First-principles data

According to PBEsol, the trigonal SrCa₂N₂ (11-20) surface (P-3m1, No. 164) (7.9 Å slab) has an electron affinity (EA) of 2.06 eV.
According to r2SCAN+rVV10, the trigonal AcScTeO₆ (11-20) surface (P312, No. 149) (5.4 Å slab) has an E_surf of 1.34 J m-2.
At the N12 level, the (10-10) surface of Pb3CdS2Se2 (R-3m) (3.6 Å film) shows an ionization potential (IP) of 4.15 eV.
According to LDA+SOC, the (10-11) surface of ScFe6Ge6 (P6/mmm) (3.8 Å film) (remark: not the ground state) has a work function of 4.74 eV.
At the PET-OMAD-S (machine-learned potential) level, the hexagonal Cd₃S₂Te (10-10) surface (P6₃mc, No. 186) (7.4 Å slab) shows an E_surf of 0.25 J m-2.
At the PBEsol level, Lu replacing Y (Lu_Y) in orthorhombic Y₂Co₃ZnGe₄ (C222, No. 21) (1 out of 6) (remark: doubtful) shows a total magnetic moment per cell of 1.581 μ_B.
At the r2SCAN+rVV10 level, the monoclinic Ni₄Au₂Sn₇ (100) surface (C2/m, No. 12) (13.2 Å slab) shows a work function of 4.61 eV.
Measurements on bulk In2O3 (cubic, Ia-3) find a band gap of 2.8 eV. According to PBEsol, the Rh2O3(II)-type In₂O₃ (010) surface (5.5 Å slab) has a computed lowest direct band-gap energy E_dir of 0.677 eV.